## rubidium arsenate (Rb3AsO4) (Pnma, No. 62), (010) slab, terminated by Rb over O, from the bulk band edges
DFT-r2SCAN results
ionization potential: 4.26 eV

## KCu3Te2 (C2/m, No. 12), copper vacancy (V(Cu)), 4i site at (0.09, 0, 0.41), under the growth conditions most favorable for the defect
r²SCAN with HSE06 band edges results
formation energy with Fermi level in mid gap: -0.49 eV

## Sr4Ta2O9 (P63/m), Eu on Sr's site, site 2b at 0 0 0
r²SCAN with HSE06 band edges results
unpaired electrons (charge +1): 6
unpaired electrons (charge 0): 7
unpaired electrons (charge -1): 8

## Zr2GaC (R-3m), (10-14) surface, ending in Zr over GaC
DFT-r2SCAN results
tensile surface stress averaged over directions: 2.0 N/m

## tetragonal yttrium oxyfluoride, (101) slab, terminated by F over O
DFT-r2SCAN results
calculated gap at face: 3.59 eV

## MgCdTe2 (R3m, No. 160), indium incorporated on the cadmium sublattice (In(Cd))
r²SCAN+rVV10 with HSE06 band edges results
unpaired electrons (charge +1): 0.00
unpaired electrons (charge 0): 1
unpaired electrons (charge -1): 0.00

## Ag2Al2Se3S (C2), interstitial H, in the growth that favours it most
r²SCAN with HSE06 band edges results
formation energy with Fermi level at valence band top (charge +1): 0.42 eV
formation energy with Fermi level at valence band top (charge 0): 2.25 eV
formation energy with Fermi level at valence band top (charge -1): 3.46 eV

## Ga3O3(PO4) (R3m, No. 160), fluorine incorporated on the oxygen sublattice (F(O)), Wyckoff position 9b at (0.21, 0.79, 0.77), most favourable chemical potential limit for the defect
r²SCAN with HSE06 band edges results
formation energy with Fermi level in mid gap: -0.18 eV

## Mg5Pd6Si (Cmmm, No. 65), (021) slab, terminated by a half layer of Mg over Pd
DFT-r2SCAN results
tensile surface stress averaged over directions: 1.8 N/m

## HfSiO4 (I41/amd), vacancy of O next to a vacancy of O
DFT-HSE06 results
binding energy (positive if they attract) (v_O(-2) + v_O(-2) → v_O–v_O(-4)): -0.12 eV

## Hf3SnO8 (P2, No. 3), nitrogen incorporated on the oxygen sublattice (N(O)), 2e site (0.23, 0.92, 0.33)
r²SCAN with HSE06 band edges results
unpaired electrons (charge +1): 2
unpaired electrons (charge 0): 1
unpaired electrons (charge -1): 0.00

## PdAu2F8 (C2/m, No. 12)
DFT-HSE06 results
calculated layer band gap: 1.81 eV

## AgCdInS3 (Cm, No. 8), strontium incorporated on the silver sublattice (Sr(Ag)), in the growth regime where the defect forms most readily
r²SCAN+rVV10 with HSE06 band edges results
formation energy with Fermi level in mid gap: 1.18 eV

## La3CuGeSe7 (P63, No. 173), zirconium incorporated on the lanthanum sublattice (Zr(La))
r²SCAN+rVV10 with HSE06 band edges results
zero phonon line (hole capture at charge -3): 1.37 eV
relaxation energy (hole capture at charge -3): 0.21 eV
mean phonon energy (hole capture at charge -3): 12 meV
classical barrier to nonradiative capture (hole capture at charge -3): 1.63 eV
emission peak if radiative (hole capture at charge -3): 1.16 eV
emission width at 300 K (hole capture at charge -3): 0.25 eV

## WCo3 (P-6m2), dilute Si solute
DFT-r2SCAN results
remark: it replaces W; Another defect let the crystal relax to a form that is 4 meV per atom lower, so the crystal may be unstable, though in a metal so small a gain may come from the sampling of k-points; with a chemical potential of 0.0 eV for the replaced atom
heat of solution from its element: -2.62 eV

## Sc4GeS2 (Cmcm), dilute As solute
DFT-r2SCAN results
remark: it replaces Ge
heat of solution at saturation: -0.17 eV
change of volume: -1.2 Å³ per solute atom

## AgInS2 (R-3m), Sr on Ag's site
r²SCAN with HSE06 band edges results
transition level above valence band (+1/0): 0.90 eV
transition level below conduction band (+1/0): 0.01 eV

## orthorhombic ruthenium sesquisilicide, (100) slab, terminated by Si over 2 Ru, from the bulk band edges
DFT-HSE06 results
electron affinity: 4.00 eV

## RhTe6I3 (R-3c, No. 167), oxygen incorporated on the iodine sublattice (O(I)), equilibrated with the crystal's decomposition phases
r²SCAN+rVV10 with HSE06 band edges results
remark: further charges may be stable
formation energy with Fermi level in mid gap: 1.24 eV

## manganese gallium nitride (Mn3GaN) (Pm-3m, No. 221), (111) slab, terminated by N over Mn3Ga
DFT-r2SCAN results
work function: 5.11 eV

## SnxHf1−xO2 (x = 0.619) (P42/mnm, No. 136), random alloy
DFT-r2SCAN results
mixing energy: 14.6 meV/atom
interaction parameter: 0.185 eV per shared site
density: 7.81 g/cm³
volume above Vegard's law: 0.2 %

## FeCo6Al5 (Cmmm, No. 65), (001) slab, terminated by 3 Co over FeAl2
DFT-r2SCAN results
work function: 4.31 eV

## α-alumina, complex formed by carbon incorporated on the aluminum sublattice and zinc incorporated on the aluminum sublattice (C(Al)–Zn(Al))
DFT-HSE06 results
transition level above valence band (0/-1): 5.19 eV
transition level below conduction band (0/-1): 2.92 eV
transition level above valence band (-1/-2): 5.43 eV
transition level below conduction band (-1/-2): 2.67 eV

## CuScSb2S5 (Cmc21, No. 36), self-trapped electron
r²SCAN+rVV10 results
remark: no self-trapped carrier was found
trapping energy: 0.00 eV

## monoclinic zirconia, complex formed by germanium incorporated on the zirconium sublattice and lanthanum incorporated on the zirconium sublattice (Ge(Zr)–La(Zr))
DFT-HSE06 results
remark: the host may rearrange around Ge_Zr–La_Zr(+1)
net spin moment (charge +1): 2 μB

## TaVO4 (P21/c, No. 14), (10-1) slab, terminated by 2 O over TaV, from the bulk band edges
DFT-HSE06 results
ionization potential: 7.41 eV

## BaSi6ON8 (Imm2, No. 44), fluorine incorporated on the oxygen sublattice (F(O))
r²SCAN with HSE06 band edges results
remark: further charges may be stable
transition level above valence band (+1/-1): 3.47 eV
transition level below conduction band (+1/-1): 2.15 eV

## Zn3GaAlSe6 (R3, No. 146), lithium incorporated on the zinc sublattice (Li(Zn))
DD-RSH-CAM results
remark: further charges may be stable
transition level above valence band (+1/0): 0.01 eV
transition level below conduction band (+1/0): 3.12 eV
transition level above valence band (0/-1): 0.80 eV
transition level below conduction band (0/-1): 2.33 eV

## hafnium disulfide (HfS2) (Fd-3m, No. 227), iron incorporated on the hafnium sublattice (Fe(Hf)), in the growth regime where the defect forms most readily
r²SCAN with HSE06 band edges results
remark: further charges may be stable
formation energy with Fermi level in mid gap: 1.42 eV

## BaNb2V2O11 (R-3m, No. 166), (01-12) slab, terminated by a half layer of O over O
DFT-r2SCAN results
surface energy: 0.91 J/m²

## AgCdAlTe3 (Cm), Cd vacancy
r²SCAN+rVV10 with HSE06 band edges results
remark: further charges may be stable
transition level above valence band (-1/-2): 0.43 eV
transition level below conduction band (-1/-2): 0.90 eV

## Ba3Sn2P4 (P21/c)
r²SCAN+rVV10 results
energy above hull: 0.0 meV/atom
cohesive energy: 4.05 eV/atom
density: 4.63 g/cm³
formation energy with spin-orbit coupling: -0.963 eV/atom